Computed values

HSE06 predicts that Si_O (site 5 of 5) in monoclinic GeO5Y2 (C2/c) (1 in every 20 substituted) has a calculated widest gap near the Fermi level of 2.075 eV and a calculated gap between filled and empty levels of 1.963 eV.
r2SCAN0 gives orthorhombic AuCsPRb (Amm2) a calculated widest gap near the Fermi level of 2.127 eV and a calculated gap between filled and empty levels of 2.127 eV.